{"formula": "Si vacancy near the SiO2/4H-SiC(0001) and (000-1) interfaces", "case": "z = 5.8 Å on the 4H-SiC side of interface 1 (Si-face (0001) 4H-SiC against SiO2), bonded to 4 C atoms", "xc": "HSE06 hybrid DFT", "remark": "one site in one model; the defect moves or rebonds away from this site; this method missed its lab check; includes rebonding", "1D configuration coordinate offset ΔQ, charge states 0/-2 [amu^½ Å]": 11.0}
{"formula": "Ir(111), with a quarter layer of O in fcc hollows (2×2)", "case": "O atom (in C6H15O3Si; bonded to C and Si; one of 2 alike) of reacted Si(OEt)4 (split into C6H15O3Si (on Ir and O) and C2H5O (on Ir)), coverage 0.98 per nm²", "xc": "r2SCAN ΔSCF on r2SCAN+rVV10 geometries", "remark": "its lab check passed, but had no case like this; other products may be lower", "O 1s core-level binding energy relative to EF (calibrated against one experimental peak) [eV]": 531.38}
{"formula": "one Mn atom on free-standing pristine monolayer GaS", "xc": "RPBE on r2SCAN+rVV10 geometries", "remark": "not checked against measurements; assumes that the spin changes freely", "energy barrier for passing through the monolayer from its lowest-energy site [eV]": 1.56}
{"formula": "adlayer of SiF on Si-terminated PtSi(011) (axes b < a < c)", "case": "surface cell area 1.58 nm²", "xc": "r2SCAN+rVV10//rev-vdW-DF2", "remark": "not checked against measurements", "ΔEf per adsorbate at θ = 0.6 nm⁻² (ref. HF(g), SiH4(g), H2(g)) [eV]": -1.48, "ΔEf per adsorbate at θ = 2.5 nm⁻² (ref. HF(g), SiH4(g), H2(g)) [eV]": -1.64, "ΔEf per adsorbate at θ = 7.6 nm⁻² (ref. HF(g), SiH4(g), H2(g)) [eV]": -1.61, "ΔEf per adsorbate at θ = 10.1 nm⁻² (ref. HF(g), SiH4(g), H2(g)) [eV]": -1.51, "ΔEf per adsorbate at θ = 11.4 nm⁻² (ref. HF(g), SiH4(g), H2(g)) [eV]": -1.37, "ΔEf per adsorbate at θ = 12.0 nm⁻² (ref. HF(g), SiH4(g), H2(g)) [eV]": -1.29}